With DFT (PBEsol), we obtain for ordered Ta₀.₅Nb₀.₅W₂ in C2/m a volume per atom of 16.2 A^3/atom.